{"formula": "Al4SnO7", "sg": "Pmn2_1, no. 31", "case": "point defect Al(Sn), at the chemical potential limit most favorable to the defect", "xc": "r²SCAN with HSE06 band edges", "ΔE_f(q = +1) with the Fermi energy at the VBM [eV]": 0.31, "ΔE_f(q = 0) with the Fermi energy at the VBM [eV]": 3.26, "ΔE_f(q = -1) with the Fermi energy at the VBM [eV]": 7.64}